DFT-PBEsol predicts that CTiV in P3m1 ((1,1) superlattice) has a N(E) within ~0.4 eV of EF of 0.868 states/eV per atom, a maximum zone-centre vibrational frequency of the computational cell of 660.5 1/cm, a direction-averaged ωp of 4.073 eV, an in-plane Drude plasma frequency of 4.205 eV, a free-carrier plasma energy in the c direction of 3.794 eV and a mean ρ0 × λ over crystal directions of 7.497 10⁻¹⁶ Ω m².
DFT-PBEsol predicts that HfZrRe4 in F-43m has a lowest ω_opt(Γ) (< 0 if imaginary) of 115.4 1/cm.
vdW-DF gives Ca2BiSbO6 in R-3 an average electron effective mass of 0.60 m0.
rSCAN predicts that RbMgAuS2 in Cmme (remark: doubtful: it includes the strain energy of another functional's geometry) has an E_f of -1.18 eV per atom.